Simulation summary

CuAgB₂Se₄ (space group I-4) by MACE-MPA-0 (machine-learned potential) (remark: doubtful: the cell and its end members may not have kept one structure) -> energy of mixing ΔE_mix (reference states: CuBSe₂ and AgBSe₂, both in space group I-42d) 17.54 meV atom⁻¹